DFT results

r2SCAN on HSE06 geometries gives Nb on the Hf site complexed with C on the O site in monoclinic HfO2 (charge 0, spin 1/2, on the O site with 4 Hf at a mean 2.20 Å, about C1 symmetry, nucleus: Nb with 6 O at 1.95 to 2.30 Å and 1 C at 2.00 Å, part of the defect, 2.0 Å from the atom with the most spin) (remark: transition-metal guests' couplings missed their lab check; this charge is never the stable one; in a test radical the isotropic part was over 25% off the all-electron value) a ⁹³Nb isotropic hyperfine coupling constant of -47.1 MHz and an anisotropic hyperfine constant b of ⁹³Nb (A∥ = a + 2b) of 5.15 MHz.